When unstrained HfO2 (monoclinic, P21/c) is measured, the band gap is 6.0 eV (approximate).
Task: estimate the PBE0-1/3 result for monoclinic HfO2 (applied [001]–[010] shear of +1.12%).
Answer: calculated band gap 7.18 eV

Q: What does HSE06 hybrid DFT give for monoclinic ordered Si0.5Ge0.375Sn0.125 in Pm?
A: The lowest optical phonon at the zone centre (negative if imaginary) is 55.35 cm⁻¹.

Q: What does HSE06 hybrid DFT give for rhombohedral RhLa2Te in R-3m?
A: The density of states within about 0.2 eV of the Fermi level is 0.579 states/eV per atom and the mean Fermi velocity is 4.760 10⁵ m/s.

Task: estimate the DFT-LDA result for trigonal CoCs2S2F in P-3m1.
Answer: electron effective mass 0.88 electron masses

Q: What does HSEsol give for rhombohedral P4Te3 in R-3m?
A: The calculated band gap is 0.00 eV.

Q: What does r²SCAN+SOC give for PtRh3 in Pmm2 (on the lattice of PtAu3)?
A: The density of states within about 0.2 eV of the Fermi level is 2.229 states/eV per atom and the mean Fermi velocity is 2.437 10⁵ m/s.

Q: What does HSE06 hybrid DFT give for BeSe in P42/mnm?
A: The volume is 17.8 Å³ per atom.

Task: estimate the r2SCAN meta-GGA result for LiSr2NTe in P4/mmm.
Answer: lattice constant a 5.282 Å, lattice constant c 4.280 Å, density 4.502 g/cm³ and mean distance to the nearest neighbour 2.592 Å

Q: What does HSE06 hybrid DFT give for orthorhombic Sn2Al2Se3S in Fmm2?
A: The calculated band gap is 0.00 eV.

Task: estimate the r2SCAN meta-GGA result for tetragonal Al2VZr in I4/mmm (lattice fixed to that of TiVAl2).
Answer: mean distance to the nearest neighbour 2.740 Å and mean distance from the Zr site to its 12 nearest neighbours 2.770 Å

Q: What does SOGGA give for rhombohedral Ga3In2As3Sb2 in R3m (lattice fixed to that of In2Ga3P3Sb2)?
A: The calculated band gap is 0.00 eV.

Task: estimate the WC result for K2MnH5 in P4/mmm (remark: not the ground state).
Answer: magnetic moment 0.00 μB per atom

Task: estimate the HSE06 hybrid DFT result for tetragonal Al3Rh2Nb in P4/mmm (ε_biax = +1% in the (001) plane).
Answer: lowest optical phonon at the zone centre (negative if imaginary) 114.2 cm⁻¹

Q: What does DFT (PBEsol) give for Ag2Al2Se3Te in C2 (-2% biaxial strain in the (001) plane)?
A: The lowest optical phonon at the zone centre (negative if imaginary) is 17.31 cm⁻¹.

Q: What does r2SCAN meta-GGA give for AgGa2Ge in P4/mmm (remark: doubtful: it relaxed to a cell whose proportions differ from the given one's by over 8%)?
A: The density of states within about 0.2 eV of the Fermi level is 0.326 states/eV per atom, the mean Fermi velocity is 12.18 10⁵ m/s, the shear modulus (Hill average) is 4.49 GPa, the Young's modulus (Hill average) is 13.19 GPa, the elastic constant C11 is 80.79 GPa and the elastic constant C12 is 69.20 GPa.

Q: What does LAK give for TaCu2Al in P4/mmm?
A: The density of states within about 0.2 eV of the Fermi level is 0.649 states/eV per atom and the mean Fermi velocity is 3.712 10⁵ m/s.